Computed values

| Compound | Space group | Case | Method | Remark | Result | experiment |
|---|---|---|---|---|---|---|
| TiSeTe | Pm | at the lattice parameters of MoSeTe | r2SCAN+rVV10 | - | density of states within about 0.4 eV of the Fermi level 0.400 states/eV per atom | - |
| orthorhombic FeSe | Cmme | +1.5% biaxial strain in the (001) plane, other dimensions held | rVV10 | - | density of states within about 0.4 eV of the Fermi level 0.651 states/eV per atom; largest spin moment on one atom 2.015 μB; energy relative to the unstrained cell 1.862 meV/atom; mean in-plane stress, positive in tension 1.050 GPa | - |
| Mo2CoNiSi8 | P2/m | at 12 GPa | PBE | - | density of states within about 0.4 eV of the Fermi level 0.304 states/eV per atom | - |
| Mo3ReS8 | Pm | - | PBE+D3(BJ) | - | density of states within about 0.4 eV of the Fermi level 0.242 states/eV per atom | - |
| Hf3Ti2MoN6 (hafnium titanium molybdenum nitride) | Pm | (010) biaxial strain, ε = -0.8% | optB88-vdW | - | density of states within about 0.4 eV of the Fermi level 0.386 states/eV per atom | - |
| NbW3S7Se | P3m1 | - | GFN1-xTB (tight binding) | - | density of states within about 0.4 eV of the Fermi level 0.251 states/eV per atom | - |
| Fe3SSe2 | P3m1 | on the lattice of Cu3SSe2 | PBE | - | density of states within about 0.4 eV of the Fermi level 1.072 states/eV per atom; spin polarisation near the Fermi level -42.45 %; largest spin moment on one atom 3.039 μB | - |
| W3Hf2Si10 (tungsten hafnium silicide) | C2/m | - | PBE | - | density of states within about 0.4 eV of the Fermi level 0.268 states/eV per atom | - |
| FeCr2Se4 (iron chromium selenide) | Fd-3m | - | PBEsol | - | density of states within about 0.4 eV of the Fermi level 0.550 states/eV per atom; spin polarisation near the Fermi level 79.23 %; largest spin moment on one atom 2.845 μB | FeCr2Se4 (monoclinic, C2/m): ordered moment 3.4 μB (for Fe, neutron diffraction) |
| GaPN2 | P-62m | - | rev-vdW-DF2 | - | density of states within about 0.4 eV of the Fermi level 0.275 states/eV per atom | - |
| Mo5B6 (molybdenum boride) | Cmmm | - | PBEsol | - | density of states within about 0.4 eV of the Fermi level 0.398 states/eV per atom; shear modulus (Hill average) 204.3 GPa; Young's modulus (Hill average) 507.6 GPa; Poisson's ratio (Hill average) 0.242; longitudinal speed of sound in a polycrystal 8.429 km/s; transverse speed of sound in a polycrystal 4.917 km/s | - |
| Mn7PtPd6 | P4/mmm | - | PBEsol | doubtful | density of states within about 0.4 eV of the Fermi level 0.482 states/eV per atom | - |
| intermetallic Fe15Co | Pm-3m | - | PBEsol | - | density of states within about 0.4 eV of the Fermi level 0.841 states/eV per atom; spin polarisation near the Fermi level 26.30 %; largest spin moment on one atom 2.330 μB | - |
| TiAlO3 (titanium aluminum oxide) | R3c | - | LDA | - | density of states within about 0.4 eV of the Fermi level 0.498 states/eV per atom; spin polarisation near the Fermi level 85.32 %; largest spin moment on one atom 1.014 μB | - |
| CuGe2 | Fmmm | - | r²SCAN | - | density of states within about 0.4 eV of the Fermi level 0.330 states/eV per atom | - |
| intermetallic RhCo2 | P-6m2 | - | LDA | - | density of states within about 0.4 eV of the Fermi level 1.162 states/eV per atom; spin polarisation near the Fermi level -25.25 %; largest spin moment on one atom 1.930 μB | - |
| ZrSSe | P3m1 | - | GFN1-xTB (tight binding) | doubtful: it relaxed to a cell whose proportions differ from the given one's by over 8% | density of states within about 0.4 eV of the Fermi level 0.585 states/eV per atom | - |
| Sr3HfNb2O9 (strontium hafnium niobium oxide) | P4/mmm | - | LDA | - | density of states within about 0.4 eV of the Fermi level 0.166 states/eV per atom | - |
| intermetallic SrCaNi5Zn5 | Cmm2 | - | PBE | - | density of states within about 0.4 eV of the Fermi level 0.580 states/eV per atom | - |
| intermetallic AuNi9In2 | Cmmm | under 6 GPa | r²SCAN | - | density of states within about 0.4 eV of the Fermi level 0.932 states/eV per atom; spin polarisation near the Fermi level -57.58 %; largest spin moment on one atom 0.497 μB | - |
| Si2CGe | Cm | - | PBEsol | - | density of states within about 0.4 eV of the Fermi level 0.162 states/eV per atom | - |
| RuCoNi2Si8 | P2/m | -3% biaxial strain in the (001) plane | LDA | - | density of states within about 0.4 eV of the Fermi level 0.262 states/eV per atom; mean in-plane stress, positive in tension -9.496 GPa | - |
| intermetallic YVAl6 | Cmcm | Amm2-type order, 100% pairs of dissimilar atoms | PBE | - | density of states within about 0.4 eV of the Fermi level 0.433 states/eV per atom | - |
| Sn5Si7 (tin silicide) | Cm | - | r2SCAN+SOC | - | density of states within about 0.4 eV of the Fermi level 0.060 states/eV per atom | - |